First-principles data

Crystal	Case	Theory	Remark	Cl 2p3/2 core-level shift (CLS) from the line of Cl bound to Hf in gas-phase HfCl<sub>4</sub> [eV]	Initial-state contribution to the Cl 2p3/2 core-level shift relative to Cl bonded to Hf in gas-phase HfCl<sub>4</sub> [eV]	Final-state contribution to the Cl 2p3/2 core-level shift relative to Cl bonded to Hf in gas-phase HfCl<sub>4</sub> [eV]
bare monoclinic HfO2(001)	Cl atom (bonded to Hf, and to Hf of the surface; one of 2 alike) of intact adsorbed HfCl4, coverage 0.95 per nm²	r2SCAN ΔSCF on r2SCAN+rVV10 geometries	not checked against measurements; the surface is metastable, as it has a lower form; partly dissociated, with a bond stretched by over 18%; a bond of the surface opens	-1.94	-0.71	-1.23